Simulation summary

At the r2SCAN+rVV10 level, Sr3IrZn3 (C2/m) shows a net magnetic moment μ of 0.0 μB per atom.
At the r2SCAN level, bixbyite-type Zr2ON2 (Ibca) shows a net magnetic moment μ of 0.0 μB per atom.
At the r2SCAN level, La2MgCo2 (Cmmm) shows a net magnetic moment μ of 0.0 μB per atom.
According to r2SCAN, K2Pt3O8 (C2/m) (remark: the magnetic order is undecided) has a net magnetic moment μ of 0.0 μB per atom.
According to HSE06, SrPr7Ni8Bi8 (F-43m) (remark: 4f moments left out) has a net magnetic moment μ of 0.0 μB per atom.
According to r2SCAN, Ta2Nb2Ru (R-3m) has a net magnetic moment μ of 0.0 μB per atom.
At the r2SCAN level, Ag2HfF6 (P-62m) shows a net magnetic moment μ of 0.0 μB per atom.
At the r2SCAN+rVV10 level, La3BiO2 (I4/mmm) shows a net magnetic moment μ of 0.0 μB per atom.
At the r2SCAN+rVV10 level, NdGaGe2O7 (P2_1/c) (remark: 4f moments left out) shows a net magnetic moment μ of 0.0 μB per atom.
At the r2SCAN level, Y7ScO12 (C2/c) shows a net magnetic moment μ of 0.0 μB per atom.
At the r2SCAN level, Mn7GeN2 (P4/mmm) shows a net magnetic moment μ of 0.3 μB per atom.
At the r2SCAN+rVV10 level, MgIrB (P6_222) shows a net magnetic moment μ of 0.0 μB per atom.
At the r2SCAN+rVV10 level, Hg2ZnTeS2 (Cmc21) shows a net magnetic moment μ of 0.0 μB per atom.
At the HSE06 level, TlFeF6 (R-3) shows a net magnetic moment μ of 0.0 μB per atom.
According to r2SCAN, HoFe3Ge2 (P63/mmc) (remark: 4f moments left out; the magnetic order is undecided) has a net magnetic moment μ of 0.0 μB per atom.
At the r2SCAN level, Ti5ZnSb2 (I4/mcm) shows a net magnetic moment μ of 0.0 μB per atom.
At the r2SCAN+rVV10 level, Ca2Sb (I4/mmm) shows a net magnetic moment μ of 0.0 μB per atom.
According to r2SCANh, K2CuSb (Cmcm) has a net magnetic moment μ of 0.0 μB per atom.
At the r2SCAN+U level, Ca16Cr15VO48 (P-1) (remark: the magnetic order is undecided) shows a net magnetic moment μ of 0.0 μB per atom.
According to r2SCAN+rVV10, NbXe8I7F56 (I4) has a net magnetic moment μ of 0.0 μB per atom.
According to r2SCAN+rVV10, Y5SbTe4 (I4/m) has a net magnetic moment μ of 0.0 μB per atom.
At the r2SCAN level, MnPd4 (I4/m) shows a net magnetic moment μ of 0.0 μB per atom.
According to r2SCAN, BaPdGe2 (Cmcm) has a net magnetic moment μ of 0.0 μB per atom.
According to r2SCAN, PbGe3S4 (Pm) has a net magnetic moment μ of 0.0 μB per atom.
At the r2SCAN+rVV10 level, ordered HgTe0.5S0.5 (Pna2_1) shows a net magnetic moment μ of 0.0 μB per atom.
According to HSE06, BaCrTeO6 (C2) has a net magnetic moment μ of 0.0 μB per atom.
At the r2SCANh level, SbAs3Te6 (Cm) shows a net magnetic moment μ of 0.0 μB per atom.
According to r2SCAN, Sr2V3O9 (Cc) has a net magnetic moment μ of 0.0 μB per atom.
According to r2SCAN, Li2GeTeO6 (R3) has a net magnetic moment μ of 0.0 μB per atom.
According to r2SCAN+rVV10, Y3Ni6Zn2 (Im-3m) has a net magnetic moment μ of 0.0 μB per atom.
At the r2SCAN level, Eu3(BO3)2 (C2/c) shows a net magnetic moment μ of 1.9 μB per atom.
At the HSE06 level, Na6CoF8 (Fm-3m) (remark: the magnetic order is undecided) shows a net magnetic moment μ of 0.0 μB per atom.